Simulation summary

formula, system, theory, remark, result
a-SiO2 slab with 4.1 surface OH per nm², "MoOCl4 adsorbed on a full inhibitor layer of acetic acid (bound by AcOH + OH* → C2H3O2* + H2O; 3.4 per nm²), 1.45 nm² periodic slab model", transition-state theory on optB88-vdW//r2SCAN+rVV10, not checked against measurements; one patch of a glass that a learned potential made; the slab has a lower form; with estimated vibrations, Arrhenius desorption activation energy of the intact molecule at 400 °C 1.16 eV; log10 of the molecular desorption rate constant in s⁻¹ at 250 °C 6.9; log10 of the molecular desorption rate constant in s⁻¹ at 400 °C 9.4; log10 of the molecular desorption rate constant in s⁻¹ at 550 °C 11.0
gas-phase dissociative ionization e⁻ + Zr(CH2Ph)Cl3 → Zr(CH2Ph)Cl2 + Cl⁺ + 2 e⁻, -, PBE0-D3(BJ)//ωB97X-D3(BJ), not checked against measurements, reaction threshold energy from thermochemistry at 0 K 17.66 eV